Calculated properties

free pair of neutral cobalt and lutetium atoms, lowest-energy state found, zero impact parameter, as a function of c.m. collision energy; scalar-relativistic CCSD(T) (remark: not checked against measurements); minimum approach distance at an energy of 1 eV 1.655 Å
gas-phase dissociative ionization e⁻ + APTES → CH3CH2OSi(CH2CH2)(OCH2CH3)2 + CH2NH2⁺ + 2 e⁻, parent molecule: (3-aminopropyl)triethoxysilane; PBE0-D3(BJ)//ωB97X-D3(BJ) (remark: not checked against measurements); 0 K thermochemical limit for the reaction 9.62 eV
wurtzite AlN co-doped with Ca (16.7% of cation sites) and Hf (16.7% of cation sites), (0001) film, +3% biaxial strain, one Al32Ca8Hf8N48 SQS, single-domain; r²SCAN+rVV10 (remark: not checked against measurements); elastic stiffness constant C11 246 GPa; elastic stiffness constant C12 111 GPa; elastic stiffness constant C13 108 GPa; elastic stiffness constant C33 171 GPa; elastic stiffness constant C44 99 GPa
N(O) substitutional point defect at the 180° domain wall with (100) wall plane in FE orthorhombic Pca2_1 HfO2, with the tetragonal pattern reversed and the polar layers in register, charge -1, defect at (0.25, 0.75, 0.25) of the non-polar parent's cell, 3-fold O site, one defect per 51 Å² of wall; PBEsol on r²SCAN+rVV10 geometries (remark: not checked against measurements; uncorrected for its images' field, which can attract the wall); defect–domain-wall binding energy (positive = attractive) 0.064 eV; absolute difference in defect energy between the two domains 0.002 eV
zincblende Si0.5Ge0.5 (space group No. 216), C at an interstitial site (C_i), an ordered alloy, charge +1, C2v symmetry; r²SCAN; C–Si separation averaged over 2 neighbours of the defect's carbon atom (64-site supercell, single-k-point sampling) 1.836 Å; net integrated spin magnetization 1 μ_B
GaN(0001) with 5.7 × 10¹⁴ HF/cm² adsorbed on an initial termination of 75% Ga–OH and 25% Ga–H2O, 1.05 nm² surface cell; r²SCAN+rVV10 (remark: a rebuilt layer, which a real surface needn't reach; the polar slab has an unscreened field; the starting surface has a lower form); Q_Bader (mean, before modification) of surface N that ends up bonded to 1 added H -1.66 e; final-state mean Bader charge of surface nitrogen bonded to 1 added H -1.51 e; average backbond length to Ga before the modification for surface N bound to 1 of the added H (intact backbonds only) 1.936 Å; dbb(N–Ga), mean over intact back bonds, after modification, surface N bonded to 1 added H 1.942 Å
the gas-phase dissociative ionization e⁻ + MoHF → MoF + H⁺ + 2 e⁻; ωB97M-V//ωB97X-D3(BJ) (remark: not checked against measurements); 0 K thermochemical limit for the reaction 16.05 eV
amorphous Ga-Zn oxide (Ga:Zn = 1:5), O atom (bonded to 1 Ga and 2 Zn; 3.12 Å from the defect) at interstitial H (charge -1; as a hydroxyl; nearest metals Zn at 2.5 Å, Zn at 2.6 Å, Zn at 2.7 Å, Zn at 3.0 Å and Zn at 3.0 Å); r²SCAN (remark: such values missed their lab check; a learned potential made the glass; it may ionize in a larger cell; metals trap two of the electrons, and in HSE06 such forms are almost never as stable as charge +1); ¹⁷O C_Q 3.92 MHz; EFG asymmetry parameter η 0.76
borosilicate glass (Si30B8O72 model, Si:B = 15:4), one H2 molecule, single-cell bottleneck in a ring containing 6 silicon, 2 boron and 8 oxygen atoms, center-to-nearest-atom distance 2.05 Å in the pristine glass, closest approach 2.11 Å between H and O; r²SCAN+rVV10 (remark: not checked against measurements; the glass is a bond-switching model); percolation barrier for permeation through the glass, measured from the free gas 0.41 eV; diffusion barrier (highest point on the lowest-barrier path through the glass, relative to the lowest-energy site) 0.52 eV; zero-point contribution to the permeation barrier 0.11 eV
gaseous ScI2(OH)⁻, doublet, anion of: hydroxodiiodoscandium; ωB97X-D3(BJ); Sc partial atomic charge (Hirshfeld) 0.15 e; partial charge per I atom (Hirshfeld) -0.41 e; total Hirshfeld charge on the hydroxido ligand -0.33 e; unpaired spin population on scandium from Hirshfeld analysis 0.94; Hirshfeld spin density on each iodine atom 0.02; spin population (Hirshfeld) of the hydroxido ligand 0.01
hydroxylated monoclinic HfO2(-111), with 2.3 terminal OH and 2.3 bridging OH per nm², reaction O-Hf(OMe)3* + H2O → O-Hf(OH)(OMe)2* + MeOH (co-reactant's ligand exchange; following O-H* + Hf(OMe)4 → O-Hf(OMe)3* + MeOH; the grafted Hf is bonded to two O of the surface), 1.31 nm² cell; r²SCAN+rVV10; change in activation energy on including ZPE, with the adsorbed state as the initial state -0.14 eV; change in the transition-state energy on including ZPE, versus separated reactants -0.01 eV; ΔZPE_ads before reaction 0.13 eV; ZPE(separated products) − ZPE(separated reactants) 0.02 eV
gas-phase dissociation of the weakly bound complex CH2I2⁻ into CHI2 and H⁻; ωB97M-V//ωB97X-D3(BJ) (remark: not checked against measurements); 0 K dissociation energy 4.46 eV